Simulation summary

peroxide defect formed by hole self-trapping (charge state +2) in low-density a-InGaZnO<sub>4</sub> (5.53 g/cm³), residing within a few Å of an O atom with states at the top of the valence band, original first shell: 1 Ga at 1.83 Å, 2 Zn at 1.90 and 1.91 Å by HSE (remark: a learned potential made the glass; not checked against measurements, and a related check on crystals missed; one site in one model) => transition level ε(0/2+) measured down from the CBM 2.04 eV, transition level ε(0/2+) measured from the VBM 0.63 eV
Mg on B's site in free-standing monolayer h-BN by rev-vdW-DF2 (remark: the conduction band edge is a weakly bound state; such values missed their lab check) => transition level ε(0/+) measured down from the CBM 4.74 eV, transition level ε(−/0) measured down from the CBM 2.92 eV